Simulation summary

Compound & Symmetry & Case & Theory & Remark & C$_{Q}$(⁶⁹Ga) [MHz] & N↑ − N↓ in the atom's Voronoi cell [electrons] \\
\hline
wurtzite gallium nitride & P6$_{3}$mc, no. 186 & complex of Li replacing Ga and Mn replacing Ga, charge +1, spin 1/2, about Cs symmetry, nucleus: Ga with 4 N at 1.93 to 2.02 Å, 3.2 Å from the atom with the most spin, mean of 2 alike & r²SCAN on HSE06 geometries & the ground state is unsure; may not be the lowest state of this charge; may be spin-contaminated & 20.7 & 0.009 \\
beta-gallium oxide & C2/m, no. 12 & complex of C replacing O and Ti replacing Ga, charge 0, spin 1/2, on the Ga site with 6 O at a mean 2.00 Å and the O site with 3 Ga at a mean 1.87 Å, about Cs symmetry, nucleus: Ga with 3 O at 1.86 to 1.89 Å and 1 C at 1.89 Å, 1.89 Å from the atom with the most spin, mean of 2 alike & PBEsol on HSE06 geometries & this charge is never the stable one & -29.3 & 0.008 \\